DFT results

Calculations on FePdTe4 (P2/m) with r2SCAN+rVV10 yield a sizes of spin moments (with spin-orbit coupling, Fe) of 2.67 μB.
With DFT-r2SCAN, we obtain for CaLa$_{2}$RhSr (#123) a plasma frequency of 2.53 eV, a rms Fermi velocity of 3.60 ×10⁵ m/s, a resistivity times mean free path of 29.9 ×10⁻¹⁶ Ω m², a lowest plasma frequency of 2.19 eV, a highest plasma frequency of 2.68 eV and a resistivity times mean free path along best axis of 26.9 ×10⁻¹⁶ Ω m².